Task: estimate the GGA-PBEsol result for the (102) surface of CaMgSi in Pnma.
Answer: work function φ 3.08 eV

Task: estimate the r²SCAN result for ZnInGeAs3 in I-42d.
Answer: mean atomic volume 24.4 Å³/atom

Task: estimate the r²SCAN result for Ca3Al2As4 in C2/c, no. 15.
Answer: incompressibility 55 GPa

Q: What does G0W0 from r2SCAN give for Pd3P2S8 in P-3m1, no. 164 (start: r²SCAN, carriers: holes)?
A: The single-shot GW effective mass of holes in the lightest direction is 2.11 m₀, the assured m*_DOS,h (G₀W₀) is 3.06 m₀, the G₀W₀ valence-band complexity factor is 1.3 and the assured Fermi surface complexity factor for holes from G0W0 is 1.3.

Task: estimate the r²SCAN result for Sm3Ru in Pnma.
Answer: shear modulus of elasticity 21 GPa and Young's modulus 55 GPa

Q: What does r2SCAN+U+rVV10 give for Fe9O10 in P-1, no. 2?
A: The net magnetic moment μ is 0.00 μB/atom.

Task: estimate the a hydrogen-like model (on r2SCAN+rVV10's band mass) result for antisite As on the Ge sublattice in GeAs4Se7 in P-3m1, no. 164 (remark: a hydrogen-like estimate).
Answer: donor energy level below the bottom of the conduction band 0.00 eV and depth of the deepest CTL from the closest band edge 0.00 eV

Q: What does r2SCAN+rVV10 give for the (112) facet of ThSi2-type YSi2?
A: The work function φ is 4.10 eV.
Experiment gives YSi2 (phase not stated) a work function of 3.48 eV (thermionic emission).